Simulation summary

insoluble anhydrite (calcium sulfate) (biaxially strained by +0.5% in the (100) plane) was studied in optB88-vdW, where its theoretical smallest direct gap equals 6.239 eV.